{"formula": "Al₄P₂AsSb", "sg": "Amm2, orthorhombic", "case": "-1.5% biaxial strain in the (001) plane", "xc": "HSE12", "calculated minimum vertical band gap [eV]": 1.428}